compound  system  functional  remark  result
gas-phase silylation reaction BCl₃ + SiHCl₃ → BCl₂SiCl₃ + HCl  -  PW6B95-D3(BJ)//ωB97X-D3(BJ)  not checked against measurements  Δ_rH(298 K) 88.3 kJ mol⁻¹
the gas-phase reaction Sc(Me-amd)Cp2 → Sc(CH3NC(CH2)NCH3)Cp + CpH  Me-amd: N,N'-dimethylacetamidinate  r²SCAN+rVV10//PBE0-D3(BJ)  not checked against measurements  Δ_rH(298 K) 303.4 kJ mol⁻¹
the gas-phase abstraction RuOF4 + SiCl3 → RuOF3 + SiCl3F  -  PBE0-D3(BJ)//ωB97X-D3(BJ)  the same calculation in ωB97M-V missed its lab check on transition metals' reaction enthalpies  Δ_rH(298 K) -342.2 kJ mol⁻¹
gas-phase reaction MoF4 + NH3 → MoF3(NH2) + HF  -  r²SCAN-D4//PBE0-D3(BJ)  not checked against measurements  ΔH_rxn at 298 K 40.8 kJ mol⁻¹
gas-phase reaction Fe(Me-amd)2 + H2O → Fe(OH)(Me-amd) + HMe-amd  Me-amd: N,N'-dimethylacetamidinato  PBE0-D3(BJ)  not checked against measurements; a ground state's spin is unsure  ΔH_rxn at 298 K 32.9 kJ mol⁻¹; entropy change of the reaction at 298 K and 1 bar 34 J/(mol K)
gas-phase reaction SiMe(OMe)3 + NH3 → Si(NH2)(OMe)3 + CH4  -  r²SCAN-D4//PBE0-D3(BJ)  -  ΔH_rxn at 298 K -66.1 kJ mol⁻¹
protolytic elimination of HCl from TiCl₄ + H₂O₂ to form Ti(OOH)Cl₃ in the gas phase  -  r²SCAN-D4//ωB97X-D3(BJ)  the same calculation in ωB97M-V missed its lab check on transition metals' reaction enthalpies  Δ_rH(298 K) -16.3 kJ mol⁻¹
gas-phase protolysis IrCp(CO)2 + HCOOH → Ir(HCOO)(CO)2 + CpH  -  PBE0-D3(BJ)//ωB97X-D3(BJ)  the same calculation in ωB97M-V missed its lab check on transition metals' reaction enthalpies  Δ_rH(298 K) 71.3 kJ mol⁻¹
the gas-phase reaction Al(OMe)3 + H2O → Al(OH)(OMe)2 + MeOH  -  PBE0-D3(BJ)  not checked against measurements  ΔH_rxn at 298 K -2.3 kJ mol⁻¹; entropy change of the reaction at 298 K and 1 bar 20 J/(mol K)
protolytic elimination of CH₃CHCH₂ from Pt(CH₂CHCH₂)₂ + HCl to form Pt(CH₂CHCH₂)Cl in the gas phase  -  PBE0-D3(BJ)//ωB97X-D3(BJ)  the same calculation in ωB97M-V missed its lab check on transition metals' reaction enthalpies  Δ_rH(298 K) -18.1 kJ mol⁻¹
gas-phase silylation reaction InF₃ + SiH₄ → In(SiH₃)F₂ + HF  -  r²SCAN-D4//ωB97X-D3(BJ)  not checked against measurements  Δ_rH(298 K) -19.4 kJ mol⁻¹
gas-phase reaction W(NEtMe)6 + H2O → W(NEtMe)5(OH) + HNEtMe  -  PBE0-D3(BJ)  not checked against measurements  ΔH_rxn at 298 K -46.1 kJ mol⁻¹; entropy change of the reaction at 298 K and 1 bar 61 J/(mol K)
gas-phase reaction Ru(tmm)(CO)2 + HOSiH2OSiH2OH → RuH(OSiH2OSiH2OH)(tmm)(CO)2  second reactant: a molecular model of a pair of neighbouring silanols; surface modeled: silica; tmm: trimethylenemethane  r²SCAN-D4//ωB97X-D3(BJ)  not checked against measurements; the pair has a much lower bound form, so the molecule may stay on the site instead; the new group bends back onto the metal, which a surface may not allow; a species has a lower, rearranged form; a species is a high-lying triplet, not what would really form  Δ_rH(298 K) 71.1 kJ mol⁻¹
gas-phase oxidative addition Pt(CH3)2(cod) + CH3OH → PtH(CH3O)(CH3)2(cod)  cod: 1,5-cyclooctadiene  r²SCAN-D4//ωB97X-D3(BJ)  the same calculation in ωB97M-V missed its lab check on transition metals' reaction enthalpies; the path may end in a higher isomer of the product  Δ_rH(298 K) 79.8 kJ mol⁻¹
gas-phase reaction HfCl4 + Si(O)(OSiH3)2 → Hf(OSiCl(OSiH3)2)Cl3  second reactant: a molecular model of a silanone, which is an Si=O; surface modeled: silica  r²SCAN-D4//ωB97X-D3(BJ)  not checked against measurements  Δ_rH(298 K) -287.2 kJ mol⁻¹
gas-phase reaction W(OiPr)6 + NH3 → W(NH2)(OiPr)5 + iPrOH  -  r²SCAN-D4//PBE0-D3(BJ)  not checked against measurements  ΔH_rxn at 298 K 64.7 kJ mol⁻¹
gas-phase reaction Zn(C2H5)(hfac) → Zn + CH3CH2OC(CF3)CHC(CF3)O  hfac: hexafluoroacetylacetonate  r²SCAN+rVV10//PBE0-D3(BJ)  not checked against measurements  Δ_rH(298 K) 212.6 kJ mol⁻¹
gas-phase ligand exchange Mo(N(CH3)2)4 + Al(CH3)2Cl → Mo(N(CH3)2)3Cl + Al(N(CH3)2)(CH3)2  -  r²SCAN-D4//ωB97X-D3(BJ)  not checked against measurements  Δ_rH(298 K) 8.6 kJ mol⁻¹
the gas-phase reaction SiMe3(NMe2) + H2O → SiMe2(NMe2)(OH) + CH4  -  r²SCAN-D4//PBE0-D3(BJ)  -  ΔH_rxn at 298 K -116.5 kJ mol⁻¹
gas-phase ligand exchange Ni(CH2CHCH2)Cp + Al(CH3)3 → Ni(CH2CHCH2)(CH3) + Al(CH3)2Cp  -  CCSD(T)//ωB97X-D3(BJ)  not checked against measurements; a large T1 diagnostic  Δ_rH(298 K) 174.7 kJ mol⁻¹
the gas-phase reaction Ta(NEt2)5 + H2S → Ta(NEt2)4(SH) + HNEt2  -  r²SCAN-D4//PBE0-D3(BJ)  not checked against measurements  ΔH_rxn at 298 K -55.2 kJ mol⁻¹
gas-phase reaction Si3H8 + HF → SiH2(SiH3)F + SiH4  -  PBE0-D3(BJ)  not checked against measurements  ΔH_rxn at 298 K -92.0 kJ mol⁻¹; entropy change of the reaction at 298 K and 1 bar -1 J/(mol K)
gas-phase oxidative-addition pathway from CoCl₂ + SiH₄ to CoH(SiH₃)Cl₂  -  PBE0-D3(BJ)//ωB97X-D3(BJ)  the same calculation in ωB97M-V missed its lab check on transition metals' reaction enthalpies; a species has a lower, rearranged form; a species is a high-lying sextet, not what would really form  Δ_rH(298 K) 277.0 kJ mol⁻¹
gas-phase reaction Al(dmap)Cl2 → AlHCl2 + CH3N(CH3)CH2C(CH3)O  dmap: 1-dimethylamino-2-propoxide  r²SCAN+rVV10//PBE0-D3(BJ)  not checked against measurements  Δ_rH(298 K) 323.4 kJ mol⁻¹